DFT results

Q: What does GGA-PBEsol give for SnSi3O8 (C2/m) (-3% uniaxial strain along [010])?
A: The longest center-to-vertex distance in the Si coordination polyhedron is 1.910 Å and the ⟨ε_⊥⟩ is 0.995 %.

Q: What does r²SCAN give for ordered Si1.5Ge0.5C (Cm) (under biaxial strain of -0.75% in the (001) plane)?
A: The longest center-to-vertex distance in the Si coordination polyhedron is 1.970 Å and the out-of-plane strain normal to (001) is 0.586 %.

Q: What does GGA-PBE give for ordered PtPdGe0.5Si1.5 (Pm) (under biaxial strain of -0.5% in the (001) plane)?
A: The longest center-to-vertex distance in the Si coordination polyhedron is 2.893 Å and the out-of-plane strain normal to (001) is 0.566 %.

Task: estimate the GGA-PBE result for ordered PtNiSi0.5Ge1.5 (Pm) ([010] axis strained uniaxially by +3.6%).
Answer: longest center-to-vertex distance in the Si coordination polyhedron 2.978 Å and ⟨ε_⊥⟩ -1.359 %

Task: estimate the GGA-PBEsol result for VMnSi2 (P21) ([010] axis strained uniaxially by -2.4%).
Answer: longest center-to-vertex distance in the Si coordination polyhedron 2.927 Å and ⟨ε_⊥⟩ 0.641 %

Task: estimate the GGA-PBEsol result for NiTi3Si4 (Pm) (under biaxial strain of -3% in the (100) plane).
Answer: longest center-to-vertex distance in the Si coordination polyhedron 2.938 Å and out-of-plane strain normal to (100) 2.108 %

Q: What does GGA-PBEsol give for Ge5Si (Imm2) ([100] axis strained uniaxially by -1%)?
A: The longest center-to-vertex distance in the Si coordination polyhedron is 2.410 Å and the ⟨ε_⊥⟩ is 0.204 %.

Task: estimate the GGA-PBEsol result for C54 titanium disilicide (Fddd) (at p = 12 GPa).
Answer: longest center-to-vertex distance in the Si coordination polyhedron 2.698 Å and ΔV/V_0 -6.631 %